First-principles data

According to r2SCANh, BaHgO2 (No. 58) has a calculated energy gap of 3.76 eV. At the r2SCAN+rVV10 level, KSSbSe (No. 9) shows a magnetization M of 0.00 μ_B/atom.